Simulation summary

According to PBEsol, silicon atoms randomly occupying aluminum lattice sites in Al3Sc (#221) (concentration 4% on the aluminum sublattice, 2.9 per 100 sites overall) has a minimum interatomic distance r_min for Si-Si pairs of 3.02 Å, a minimum interatomic distance r_min for Si-Sc pairs of 2.78 Å, a minimum interatomic distance r_min for Si-Al pairs of 2.81 Å, a minimum interatomic distance r_min for Sc-Sc pairs of 3.85 Å, a minimum interatomic distance r_min for Sc-Al pairs of 2.81 Å and a minimum interatomic distance r_min for Al-Al pairs of 2.83 Å.